Simulation summary

vdW-DF3-opt2 gives orthorhombic CoGe2 in Cmce, No. 64 a density of states within about 0.4 eV of the Fermi level of 0.464 states/eV per atom.
PBEsol predicts that Mn8B3C in P422 has a density of states within about 0.4 eV of the Fermi level of 1.040 states/eV per atom, a shear modulus (Hill average) of 167.6 GPa, a Young's modulus (Hill average) of 434.4 GPa, a highest zone-centre vibration of the computed cell of 638.4 cm⁻¹, a Poisson's ratio (Hill average) of 0.296 and a longitudinal speed of sound in a polycrystal of 8.519 km/s.
WC predicts that orthorhombic HfRh2Zn in Immm, No. 71 has a density of states within about 0.4 eV of the Fermi level of 0.269 states/eV per atom.
HSE03 predicts that monoclinic In3GaNP2As in Pm, No. 6 has a density of states within about 0.4 eV of the Fermi level of 0.025 states/eV per atom and an energy of mixing from In4NP2As and Ga4NP2As in the Pmm2 structure of 0.756 meV/atom.
TM predicts that tetragonal Mg4Mn4Si3Ge in I4mm, No. 107 (remark: not the ground state; doubtful: the cell isn't fully relaxed) has a density of states within about 0.4 eV of the Fermi level of 0.520 states/eV per atom, a spin polarisation near the Fermi level of -16.67 % and a largest spin moment on one atom of 2.100 μB.
HSE06 predicts that orthorhombic LaYCo2 in Amm2, No. 38 has a density of states within about 0.4 eV of the Fermi level of 0.564 states/eV per atom, a spin polarisation near the Fermi level of -11.08 %, a highest zone-centre vibration of the computed cell of 317.1 cm⁻¹, a largest spin moment on one atom of 1.752 μB and an energy of mixing from LaCo and YCo in the P63/mmc structure of 19.32 meV/atom.
PBEsol gives hexagonal HfWN2 in P-6m2, No. 187 a density of states within about 0.4 eV of the Fermi level of 0.402 states/eV per atom.
r2SCAN predicts that CuSnAs2 in I-42d has a density of states within about 0.4 eV of the Fermi level of 0.451 states/eV per atom and a highest zone-centre vibration of the computed cell of 234.2 cm⁻¹.